Formula, Space group, Case, Theory, Remark, Bulk modulus [GPa], experiment
ZrIrZn₅, P4/mmm, -, PET-OMat-S (machine-learned potential), -, 103, -
RhNiCu2Al4, Imm2, -, DFT (PBEsol), -, 160, -
MgNa₂SiSe₄, I4̄2m, -, PET-OMat-S (machine-learned potential), -, 31, -
HfFeCd₄, F4̄3m, -, SevenNet-l3i5 (machine-learned potential), not the ground state, 60, -
CoPdS₂, P6̄m2, -, MACE-MPA-0 (machine-learned potential), -, 109, -
Rh3Zn2As, P-3m1, -, PET-OMAD-S (machine-learned potential), -, 189, -
Li₂GeO₃, Cc, -, rigid-ion Morse (force field), -, 66, -
SiO₂, P3̄m1, -, rVV10, -, 91, "SiO2 (amorphous, fused silica): bulk modulus 36.6 GPa"
AlNbCN, P4/mmm, -, PET-OMat-S (machine-learned potential), -, 244, -
CrCu₃, Pm3̄m, -, DFT (PBEsol), not the ground state, 145, -
MgGaAlSe₃Te, P1, -, DFT (r2SCAN), -, 36, -
Sr₂MgPb₃, Cm, -, DFT (PBEsol), -, 33, -
ZrNiAgSi₂, I4̄m2, -, DFT (r2SCAN), -, 156, -
Nb5Cu2, I4/mmm, -, MACE-MPA-0 (machine-learned potential), -, 173, -
As2S2Se, R-3m, -, PET-MAD-S 1.6+D3(BJ) (machine-learned potential), -, 39, -
Ce₂CuO₄, I4/mmm, -, DFT (PBEsol), -, 159, -
Ti₂N₂Se, P3̄m1, in the unit cell of Ti₂N₂S, MACE-MPA-0 (machine-learned potential), -, 186, -
Nb₃WAl₂C₂, P3m1, -, DFT (PBEsol), -, 192, -
TiOF₂, Cmmm, in the unit cell of NbOF₂, MACE-MPA-0 (machine-learned potential), -, 58, -
Pt₃AgCu₂Al₂, Pmmm, -, DFT (r2SCAN), -, 188, -
Mo₂Ag₂CoAl₃, P4mm, -, DFT (PBEsol), -, 157, -
La₂FeIr₄Ge₃, P4̄m2, -, DFT (PBEsol), not the ground state, 166, -
RuNi6Pd2, Immm, -, PET-OMat-S (machine-learned potential), -, 177, -
KCaClBr₂, Cmcm, -, PET-MAD-S 1.6 (machine-learned potential), -, 22, -